{"compound": "Si(100)-(2×1)-H phase with all dimers doubly occupied as H–Si–Si–H", "system": "gain peak (mostly the symmetric C-H stretch of CH3 bonded to C) in the infrared difference spectrum (after less before, reacting groups only, field normal to the surface, 20 cm-1 line width) of the step Si-H* + Ir(acac)3 → Si-Ir(acac)2* + Hacac, lateral cell size 1.2 nm²", "method": "r2SCAN+rVV10", "remark": "not checked against measurements; the product may have lower forms", "ΔI_IR gained per cell (equal-height single line) [km/mol]": 4.5}
{"compound": "clean Ru(0001) surface", "system": "gain peak (mostly the C-O stretch of CO bonded to W; the lower in wavenumber of 2 such) in the infrared difference spectrum (after less before, reacting groups only, field normal to the surface, 20 cm-1 line width) of the step W(CO)5* → W(CO)4* + CO* (earlier: W(CO)6 dissociates at its bond to CO), lateral cell size 1.0 nm²", "method": "r2SCAN+rVV10", "remark": "not checked against measurements; the product may have lower forms", "ΔI_IR gained per cell (equal-height single line) [km/mol]": 54}
{"compound": "hydroxylated α-cristobalite SiO2(101) (single silanols, 4.9 OH/nm²)", "system": "gain peak (mostly the C-O stretch of CO bonded to Ru) in the infrared difference spectrum (after less before, reacting groups only, field normal to the surface, 20 cm-1 line width) of the step O-H* + RuCpEt(CO)2 → O-Ru(C5H5)(CO)2* + C2H6, lateral cell size 1.6 nm²", "method": "r2SCAN+rVV10", "remark": "not checked against measurements; the product may have lower forms", "ΔI_IR gained per cell (equal-height single line) [km/mol]": 64}
{"compound": "clean Mo(110) surface", "system": "gain peak (mostly the antisymmetric N-H stretch of NH2 bonded to two Mo) in the infrared difference spectrum (after less before, reacting groups only, field normal to the surface, 20 cm-1 line width) of the step N2H4 → NH2* + NH2* (N2H4 dissociates at its N-N bond), lateral cell size 1.1 nm²", "method": "r2SCAN+rVV10", "remark": "not checked against measurements; the product may have lower forms", "ΔI_IR gained per cell (equal-height single line) [km/mol]": 1.0}
{"compound": "AlAs(110) (clean surface)", "system": "gain peak (mostly the symmetric C-H stretch of CH3 bonded to C) in the infrared difference spectrum (after less before, reacting groups only, field normal to the surface, 20 cm-1 line width) of the step AsH2C(CH3)3(g) → AsHC(CH3)3* + H* (at two bonded surface atoms (bare Al and bare As)), lateral cell size 1.4 nm²", "method": "r2SCAN+rVV10", "remark": "not checked against measurements; the product may have lower forms", "ΔI_IR gained per cell (equal-height single line) [km/mol]": 49}
{"compound": "Ir(111), with a quarter layer of O in fcc hollows (2×2)", "system": "gain peak (mostly the O-H stretch of weakly hydrogen-bonded OH bonded to two Ir) in the infrared difference spectrum (after less before, reacting groups only, field normal to the surface, 20 cm-1 line width) of the step Ru(EtCp)2 → C14H17Ru* + H* (Ru(EtCp)2 dissociates at a C-H bond of an ethyl's CH3), 1.0 nm² cell", "method": "r2SCAN+rVV10", "remark": "not checked against measurements; the product may have lower forms", "ΔI_IR gained per cell (equal-height single line) [km/mol]": 7.9}
{"compound": "Ge(100)-(2×1)-H phase with all dimers doubly occupied as H–Ge–Ge–H", "system": "gain peak (mostly the umbrella of CH3 bonded to N) in the infrared difference spectrum (after less before, reacting groups only, field normal to the surface, 20 cm-1 line width) of the step Ge-H* + Hf(NMe2)4 → Ge-Hf(NMe2)3* + HNMe2, lateral cell size 1.3 nm²", "method": "r2SCAN+rVV10", "remark": "not checked against measurements; the product may have lower forms", "ΔI_IR gained per cell (equal-height single line) [km/mol]": 14}
{"compound": "hydroxylated α-Al2O3(0001) (15.3 bridging OH/nm²)", "system": "gain peak (mostly the C-H stretch of CH2 bonded to two C) in the infrared difference spectrum (after less before, reacting groups only, field normal to the surface, 20 cm-1 line width) of the step Ru(chd)(CO)3 → Ru(chd)(CO)2* + CO (chd = 1,3-cyclohexadiene), lateral cell size 1.4 nm²", "method": "r2SCAN+rVV10", "remark": "not checked against measurements; the product may have lower forms", "ΔI_IR gained per cell (equal-height single line) [km/mol]": 1.5}
{"compound": "clean Rh(111) surface", "system": "gain peak (mostly the umbrella of CH3 bonded to three Rh) in the infrared difference spectrum (after less before, reacting groups only, field normal to the surface, 20 cm-1 line width) of the step InMe3 → InMe2* + Me*, lateral cell size 1.0 nm²", "method": "r2SCAN+rVV10", "remark": "not checked against measurements; the product may have lower forms", "ΔI_IR gained per cell (equal-height single line) [km/mol]": 7.1}
{"compound": "β-Si3N4(0001) with NH2 and NH coverages of 6.0 and 6.0 nm⁻²", "system": "gain peak (mostly the antisymmetric deformation of CH3 bonded to C) in the infrared difference spectrum (after less before, reacting groups only, field normal to the surface, 20 cm-1 line width) of the step N-H* + Si(nPr)(OMe)3 → N-Si(nPr)(OMe)2* + MeOH, lateral cell size 1.5 nm²", "method": "r2SCAN+rVV10", "remark": "not checked against measurements; the product may have lower forms", "ΔI_IR gained per cell (equal-height single line) [km/mol]": 9.3}
{"compound": "clean Al(111) surface", "system": "gain peak (mostly the symmetric C-H stretch of CH3 bonded to C) in the infrared difference spectrum (after less before, reacting groups only, field normal to the surface, 20 cm-1 line width) of the step Ru(dmbd)(CO)3 → Ru(dmbd)(CO)2* + CO* (dmbd = 2,3-dimethylbutadiene), lateral cell size 1.1 nm²", "method": "r2SCAN+rVV10", "remark": "not checked against measurements; the product may have lower forms", "ΔI_IR gained per cell (equal-height single line) [km/mol]": 6.3}
{"compound": "clean InAs(110) slab", "system": "gain peak (mostly the C-H stretch of CH3 bonded to N; the higher in wavenumber of 2 such) in the infrared difference spectrum (after less before, reacting groups only, field normal to the surface, 20 cm-1 line width) of the step SiMe3(NMe2) → SiMe3* + NMe2*, lateral cell size 1.6 nm²", "method": "r2SCAN+rVV10", "remark": "not checked against measurements; the product may have lower forms", "ΔI_IR gained per cell (equal-height single line) [km/mol]": 60}
{"compound": "hydroxylated (-111) surface of monoclinic HfO2 with 2.3 terminal OH/nm² and 2.3 bridging OH/nm²", "system": "gain peak (mostly the bend of CH bonded to two C and Hf; the 4th highest in wavenumber of 4 such) in the infrared difference spectrum (after less before, reacting groups only, field normal to the surface, 20 cm-1 line width) of the step O-H* + HfCp2Cl2 → O-Hf(C5H5)2Cl* + HCl, lateral cell size 1.3 nm²", "method": "r2SCAN+rVV10", "remark": "not checked against measurements; other bonds also changed, which the equation doesn't show; the product may have lower forms", "ΔI_IR gained per cell (equal-height single line) [km/mol]": 12}